layered hexagonal GaN alloyed with Zn and Zr (16.7% and 16.7% of the cation sublattice, respectively), flat layers imposed, wz (0001) in-plane lattice, ε_∥ = -2%, 1 SQS, Ga32Zn8Zr8N48 | HSE06 on r2SCAN+rVV10 geometries (remark: not checked against measurements) | relative energy with respect to the wurtzite film: 458.3 meV per formula unit
layered hexagonal (held flat) Al0.75Sc0.25N with Si on 6.25% of the cation sites and compensating vacancies on 2.08% of the cation sites, clamped to the wurtzite phase's (0001) plane at -3% biaxial strain, one quasi-random Al32Sc12Si3N48 cell | r2SCAN+rVV10 (remark: not checked against measurements) | relative energy with respect to the wurtzite film: 493.1 meV per formula unit
layered hexagonal ZnO doped with 8.33 cat% Be, held flat, wz (0001) in-plane lattice, ε_∥ = -1%, 1 SQS, Zn44Be4O48 | HSE06 on r2SCAN+rVV10 geometries (remark: not checked against measurements) | relative energy with respect to the wurtzite film: 303.1 meV per formula unit
layered hexagonal (held flat) AlN with Y on 8.33% of the cation sites, clamped to the wurtzite phase's (0001) plane at +2% biaxial strain, one quasi-random Al44Y4N48 cell | PBEsol (remark: not checked against measurements) | relative energy with respect to the wurtzite film: 232.4 meV per formula unit
layered hexagonal AlN alloyed with Ca and Zr (16.7% and 16.7% of the cation sublattice, respectively), flat layers imposed, wz (0001) in-plane lattice, ε_∥ = -2%, 1 SQS, Al32Ca8Zr8N48 | r²SCAN (remark: not checked against measurements) | relative energy with respect to the wurtzite film: 430.5 meV per formula unit